Computed values

r2SCAN+rVV10//rev-vdW-DF2 predicts that the reaction ScCl3* + Si* → ScCl2* + SiCl* on Sc/Si-terminated ScSi(010) (axes c < a < b) (remark: the same calculation in rev-vdW-DF2 missed its lab check; close to its periodic image, so may depend on the cell's size) has a reaction barrier referenced to the separately adsorbed reactants of 2.84 eV. rev-vdW-DF2 predicts that an ordered monolayer of the alcohol C18H38O (R-OH → RO* + ½ H2, R = octadecyl) on bare TiN(100) surface (4.48 molecules per square nanometre, with 2 in the computational cell) (remark: not checked against measurements) has a SAM formation energy per molecule vs the unfunctionalized surface and gas-phase precursor (negative if exothermic) of -2.75 eV, a monolayer formation energy per unit area from the uncoated surface and the gas (negative if favourable) of -12.4 eV/nm² and a φ (uncoated substrate) of 3.19 eV. r2SCAN+rVV10 predicts that the band of the antisymmetric C-H stretch of CH3 bonded to N (the higher in wavenumber of 2 such; 5 modes per cell) at the reacting site after the step O-SiMe3* + Sn(NMe2)4 → O-Sn(NMe2)3* + SiMe3(NMe2) (earlier: SiMe3(NMe2) binds at O-H and loses NMe2 as HNMe2) on α-cristobalite SiO2(101) with 4.9 single silanols per nm² (1.6 nm² cell) (remark: such values missed their lab check in r2SCAN+rVV10; the product may have lower forms) has a mean harmonic wavenumber weighted by IR intensity of 3105 1/cm, a ν_anh (Morse estimate) of 2973 1/cm and a harmonic vibrational frequency upon H-to-D isotopic substitution of 2300 1/cm. transition-state theory on r2SCAN+rVV10 gives the reaction Si-H + CH3OH → Si-OCH3 + H2 of one molecule with one Si-H bond in a-Si:H supercell of composition H12Si108 (hydrogen atomic fraction 10%) (one bond of length 1.49 Å picked for a low product, attacked Si linked to 1 H and 3 Si, leaving H linked to 1 Si) (remark: not checked against measurements; a learned potential made the glass; some cells of the glass have a lower form; no tunnelling or back reaction) a log10 of the reaction rate per bond in s⁻¹ at 400 °C, in equilibrium with the gas at 1 bar of -4.2 and a log10 of the reaction rate per bond in s⁻¹ at 900 °C, in equilibrium with the gas at 1 bar of -0.4. r2SCAN ΔSCF on r2SCAN+rVV10 geometries predicts that a Br atom (in BrSi; bonded to Si) of reacted SiBr4 (split into BrSi (on Co) and 3 × Br (on Co)) on bare Co(0001) (coverage 1.19 per nm²) (remark: its lab check passed, but had no case like this; other products may be lower) has a Br 3d5/2 core-level binding energy (CLBE, Fermi-level reference, aligned to one measured peak) of 69.33 eV. DD-r2SCAN predicts that H in an interstitial position complexed with P at the C position in 4H-silicon carbide [P6_3mc] (at the k site of the C sublattice, magnetization 1 μB (charge state +1) and 0 μB (charge state 0), metastable geometry in charge state +1) (remark: one charge is never the lowest (negative U)) has a generalized coordinate change ΔQ, charge states +1/0 of 0.97 amu^½ Å and a maximum displacement of any atom between the q = +1 and q = 0 geometries of 0.17 Å. LC-ωPBE-D3(BJ)/SMD//B3LYP-D4 gives the aqueous cleavage of the Si-Si bond of Si(OH)F-Si on an edge of a ten-atom silicon cage capped with H, as on a (100) face (a cluster model of silicon), by OH⁻ with N(CH3)4⁺ (with 3 extra water molecules treated explicitly, 1 mol L⁻¹ preassembled etchant, via an associative pathway) (remark: this method missed its lab check) a Gibbs free energy change from the separated reactants to the product complex at 25 °C of -107.8 kJ/mol. ωB97X-D3(BJ) gives the transition state of the gas-phase oxidative addition Rh(Me-amd)(CO)2 + HF → RhH(Me-amd)F(CO)2 (singlet path; Me-amd: N,N'-dimethylacetamidinate) a r(F–H) for the bond being broken of 1.51 Å, a Mayer bond order for the F-H bond being cleaved of 0.22, a length of the developing rhodium–fluorine bond of 2.20 Å, a Mayer bond order (MBO) of the Rh–F bond being formed of 0.43, a length of the developing rhodium–hydrogen bond of 1.54 Å and a Mayer bond order (MBO) of the Rh–H bond being formed of 0.69. HSE06 ΔSCF on r2SCAN+rVV10 geometries gives a W atom (bonded to 6 C) of intact adsorbed W(CO)6 on bare AlN(10-10) surface (coverage 1.08 × 10¹⁴ cm⁻²) (remark: its lab check passed, but had no case like this; its calibration, in a metal, may not carry over; at best metastable, as a reacted form is lower; a bond of the surface opens; less sure for a transition metal in a compound) a W 4f7/2 binding energy (referenced to the vacuum level of the adsorbate-free surface, calibrated to one measured line) of 35.32 eV. RPBE//r2SCAN+rVV10 gives the reaction Te (adatom) + As (top layer) → Te (top layer) + As (adatom) (incorporation of an adatom) on bare AlAs(110) (periodic cell with a 1.36 nm² cross section) (remark: not checked against measurements) an energy of incorporation, negative if favored of 0.02 eV. r2SCAN+rVV10 gives a polar Pca2_1 Hf0.5Zr0.5O2(001) slab between the (110) faces of two molybdenum electrodes shorted together (8 cation planes thick, ordered alloy, bcc Mo strained to fit the film, abrupt single-domain model, polarization counted from cubic fluorite, with W in place of the metal of the electrode's first plane at its top interface, polarized away from the top interface, planes counted from the interface that the polarization points away from) (remark: not checked against measurements) an average Bader charge of the cations in cation plane 1 of 2.44 e, an average Bader charge of the cations in cation plane 2 of 2.67 e, an average Bader charge of the cations in cation plane 3 of 2.67 e, an average Bader charge of the cations in cation plane 4 of 2.67 e, an average Bader charge of the cations in cation plane 5 of 2.67 e and an average Bader charge of the cations in cation plane 6 of 2.67 e. rev-vdW-DF2 predicts that the surface reaction RuCl2(CO)3* → RuCl(CO)3* + Cl* on CsCl-type RuSi (110), Ru/Si-terminated, carrying 4.1 I per nm² beforehand (simulation cell of 0.97 nm² in the surface plane) (remark: this method missed its lab check on clean surfaces' barriers; any barrier to entering the layer is left out) has a transition-state energy relative to the gas-phase reactant of -0.93 eV.